Computed values

Formula & System & Functional & Remark & V_8 − V_7 (mean electrostatic potential at each layer's atoms, layers numbered from the bottom) [mV] \\
\hline
van der Waals stack of 8 MoS$_2$ monolayers in AbA BcB CaC AbA BcB CaC AbA BcB registry & sites lettered from the bottom, anions in capitals & rev-vdW-DF2 with spin-orbit coupling & not checked against measurements & -71.6 \\